ilmenite-type ZnSnO3 [R-3], +3% biaxial strain in the (0001) plane, other dimensions held | SevenNet-l3i5 (machine-learned potential) | energy relative to the unstrained cell: 24.31 meV/atom | mean in-plane stress, positive in tension: 10.08 GPa
cubic Cs₂LiAlCl₆ [Fm-3m, No. 225], under 1.5 GPa | r²SCAN+D4 | lowest optical phonon at the zone centre (negative if imaginary): 67.68 cm⁻¹ | mean electronic relative permittivity: 2.986 | long-wavelength refractive index (mean over directions): 1.728 | birefringence (extraordinary less ordinary index): 0.000
hexagonal LaSc₃ [P-6m2, No. 187] | HSEsol | volume: 27.1 Å³/atom
LaPd2 [Fd-3m] | HSE06 | lowest optical phonon at the zone centre (negative if imaginary): 32.69 cm⁻¹
monoclinic PtSeTe [C2/m, No. 12] | HSE06+D3(BJ) | computed band gap: 0.00 eV
monoclinic InAlS₂ [C2, No. 5] | r2SCAN | long-wavelength refractive index (mean over directions): 2.398
ThSi2-type YSi₂, +0.5% (001) biaxial strain | HSE06 | computed band gap: 0.00 eV; vs experimental value: unstrained YSi2 (phase not stated): band gap = 0 eV (metallic, no gap)
V2AuC [R-3m] | PET-OMat-S (machine-learned potential) | volume: 12.6 Å³/atom